Calculations on NiO₈Ta₂Zn₂ in C2/c with HSE06 yield a calculated smallest valence-to-conduction band separation at the same k-point of 5.10 eV and a calculated band-gap energy (incl. SOC) of 4.74 eV. Calculations on ScAlCO in P63mc with r2SCAN + spin-orbit coupling yield an Eg (r2SCAN+SOC) of 1.50 eV. With r2SCAN, we obtain for Na₄O₆TeZn in C2 an electron effective mass m* of 0.42 m_0. With r2SCAN, we obtain for B₇Fe₄Nb₃ in Cmcm a modulus of rigidity of 194 GPa, a tensile modulus of 470 GPa, a Poisson's ratio σ of 0.21, a density ρ of 7.28 g/cc, a bulk modulus of elasticity of 273 GPa and an elastic anisotropy (universal index) of 0.10. With r2SCAN, we obtain for MoO₆Y₂ in I4₁/acd a mh* (ab plane) of 1.3 m_0. With r2SCAN, we obtain for CoNi₁₄Zn in Amm2 a μ_Co of 2.00 μ_B and a μ_Zn of -0.04 μ_B. Calculations on Ti4Mo3Rh in Pmmm with r2SCAN yield an unscreened intraband plasma energy of 5.98 eV, a lowest unscreened intraband plasma energy over electric-field directions of 4.86 eV, a lowest plasmon energy of 10.95 eV, a −ε1/ε2 at 633 nm of 0.17, a solar absorptivity of the opaque material of 34 % and a light transmittance τv of a 10 nm layer of 20 %. Calculations on AlCoFeO₄ in P4₁ with r2SCAN+U yield a 3d orbital population per Co atom (occupied states) of 7.2, a normalized first moment of the occupied Co 3d projected density of states about the VBM of -2.65 eV, a 3d orbital population per Fe atom (occupied states) of 5.7, a normalized first moment of the occupied Fe 3d projected density of states about the VBM of -6.19 eV, a 3p orbital population per Al atom (occupied states) of 0.6 and a normalized first moment of the occupied Al 3p projected density of states about the VBM of -5.25 eV.